First-principles data

Formula & Case & Theory & Remark & s-projected atomic spin population (PAW sphere) [electrons] & p-projected spin density integrated over the atomic PAW sphere [electrons] & Spin-up minus spin-down d occupation in the atom's PAW sphere [electrons] \\
\hline
a-InGaZnO4 obtained at a quenching rate of 3 K ps⁻¹ & Zn atom (neighbours O at 1.92, 1.94 and 1.95 Å; nearest metal Ga at 2.89 Å; 1.7 Å from the defect) at an O vacancy (charge +1; the missing O was bonded to 2 Ga and 1 Zn; nearest metals Ga at 1.6 Å, Zn at 1.7 Å, Ga at 2.1 Å, Zn at 3.6 Å and Zn at 3.6 Å) & r²SCAN & a learned potential made the glass; this form is never the stable one in HSE06 & 0.029 & 0.040 & 0.012 \\